the study of adsorption in HSE06 (starting from r²SCAN's structures) gives the (100) surface of HgS2 (Pbca) an energy of adsorption of CO from the Heyd–Scuseria–Ernzerhof (HSE06) functional of -0.05 eV.
the study of adsorption in HSE06 (starting from r²SCAN's structures) gives the (100) surface plane of pyrite-type ZnSe2 (slab: large) an energy of adsorption of CO from the Heyd–Scuseria–Ernzerhof (HSE06) functional of -0.07 eV.
the study of adsorption in HSE06 (starting from r²SCAN+rVV10's structures) gives the (100) surface plane of monoclinic Sn3O4 (P21/c, no. 14) an energy of adsorption of CO from the Heyd–Scuseria–Ernzerhof (HSE06) functional of -0.03 eV.
the study of adsorption in HSE06 (starting from r²SCAN+rVV10's structures) predicts that the (110) surface of Nb2Pd3Se8 (Pbam) has an energy of adsorption of CO from the Heyd–Scuseria–Ernzerhof (HSE06) functional of -0.57 eV.
the study of adsorption in HSE06 (starting from r²SCAN+rVV10's structures) gives the (010) surface plane of orthorhombic LiBiO2 (Ibam, no. 72) an energy of adsorption of CO from the Heyd–Scuseria–Ernzerhof (HSE06) functional of -0.03 eV.
the study of adsorption in HSE06 (starting from r²SCAN's structures) predicts that the (001) surface plane of tetragonal NaIr2Si2 (I4/mmm, no. 139) has an energy of adsorption of CO from the Heyd–Scuseria–Ernzerhof (HSE06) functional of -0.207 eV.
the study of adsorption in HSE06 (starting from r²SCAN's structures) gives the (001) surface plane of AuCd-type MoPt an energy of adsorption of CO from the Heyd–Scuseria–Ernzerhof (HSE06) functional of -1.627 eV.
the study of adsorption in HSE06 (starting from r²SCAN's structures) predicts that the (110) surface plane of tetragonal RbCuO (I4/mmm, no. 139) has an energy of adsorption of CO from the Heyd–Scuseria–Ernzerhof (HSE06) functional of -1.30 eV.